Computed values

When triclinic Bi1 Br4 Cl2 In1 Rb2 (P1, No. 1) is calculated with r2SCAN+SOC (remark: doubtful: it includes the strain energy of another functional's geometry), the enthalpy of mixing ΔH_mix from the R3 end members Rb2InBiCl6 and Rb2InBiBr6 is 0.357 meV/atom.